Simulation summary

rev-vdW-DF2 gives SiI$_2$OCH(CH$_2$N(CH$_3$)$_2$)(CH$_3$) on the Ni/Si-terminated (010) surface of NiSi (axes b < a < c) (remark: this method missed its lab check; the surface itself rearranges) a formation energy (against CH4(g), NH3(g), H2O(g), SiH4(g), HI(g) and H2(g)) of -0.30 eV.

RPBE predicts that diffusion of S in bulk bcc Mo (remark: the same calculation in r2SCAN missed its lab check) has an energy of the substitutional S above the most stable state of S there of 0.00 eV and an energy of the S interstitial or interstitialcy above the most stable state of S there of 2.50 eV.

RPBE//rev-vdW-DF2 predicts that the reaction Ru(Me-amd)2(CO)2* → Ru(Me-amd)(CO)2* + Me-amd* on Ru(0001) precovered with 5.0 CH3 per nm² (1.59 nm² cell, Me-amd: N,N'-dimethylacetamidinate) (remark: the clean surface was searched harder than the layer; DFT didn't follow the whole path; it binds differently on the clean surface) has an energy of the transition state less that on the clean surface, both relative to the gas of 3.01 eV.

RPBE on rescaled PBEsol geometries gives the (7 $\bar{1}$ 1) facet of Ni in #225 (unreconstructed, vicinal to (100)) (remark: not checked against measurements) a work function of 4.59 eV.

HSE06 predicts that Si on As's site next to Si on As's site in zinc-blende GaAs in F-43m (charge -1, spin 1/2, about C2v symmetry, nucleus: Ga with 1 Si at 2.38 Å and 3 As at 2.46 to 2.48 Å, 2.38 Å from the atom with the most spin, mean of 4 alike) (remark: probably depends on the cell's size) has a net spin on the atom (in its Voronoi cell) of -0.001 electrons, a net s spin on the atom (in its PAW sphere) of -0.002 electrons, a net p spin on the atom (in its PAW sphere) of -0.003 electrons and a net d spin on the atom (in its PAW sphere) of 0.004 electrons.

LAK on r2SCAN geometries predicts that an O atom (bonded to 3 In and 1 Ga; 3.06 Å from the defect) at an O vacancy holding one H (charge -1; as H on metal; the missing O was bonded to 2 In and 2 Ga; nearest metals In at 1.6 Å, In at 2.0 Å, Ga at 2.2 Å, Ga at 3.0 Å and Ga at 3.3 Å) in amorphous InGaO_x (In/Ga = 2/1) (remark: such values missed their lab check; a learned potential made the glass; it may ionize in a larger cell; metals trap two of the electrons, and in HSE06 such forms are almost never as stable as charge +1; includes a lasting rearrangement of the glass) has a quadrupole coupling C_Q of ¹⁷O of 2.86 MHz.

r2SCAN+rVV10 with HSE06 band edges predicts that phosphorus in an interstitial position in Bi$_3$SbTe$_6$ in #166 (an ordered alloy, in the growth that favours it most, with chemical potentials relative to the elements of 0 eV for P) (remark: a lower state may be missing; not checked against measurements) has a formation energy with Fermi level at valence band top (charge +5) of 1.61 eV, a formation energy with Fermi level at valence band top (charge +3) of 1.04 eV, a formation energy with Fermi level at valence band top (charge +2) of 1.56 eV, a formation energy with Fermi level at valence band top (charge +1) of 1.73 eV, a formation energy with Fermi level at valence band top (charge -1) of 2.45 eV and a formation energy with Fermi level at valence band top (charge -3) of 4.47 eV.

LAK on r2SCAN geometries gives the O atom (of those within 4 Å) whose 1s level changes most at an O vacancy holding one H (charge -1; with two electrons trapped on metals) in amorphous multicomponent oxide with In, Ga and Zn cations in a mole ratio of 1:3:6 (remark: such values missed their lab check; a learned potential made the glass; some sites may ionize in a larger cell; some sites aren't minima in HSE06; some sites include a lasting rearrangement of the glass; most sites are probably less stable than at charge +1) a size of the quadrupole coupling C_Q of ¹⁷O (mean over 31 sites) of 3.23 MHz, a size of the quadrupole coupling C_Q of ¹⁷O (lowest of 31 sites) of 0.95 MHz, a size of the quadrupole coupling C_Q of ¹⁷O (highest of 31 sites) of 5.51 MHz, a scatter (1σ) of the size of the quadrupole coupling C_Q of ¹⁷O (over 31 sites) of 1.34 MHz, a size of the quadrupole coupling C_Q of ¹⁷O (mean over the 4 sites where it's bonded to 2 Ga and 1 Zn) of 4.28 MHz and a size of the quadrupole coupling C_Q of ¹⁷O (mean over the 6 sites where it's bonded to 1 Ga and 2 Zn) of 4.39 MHz.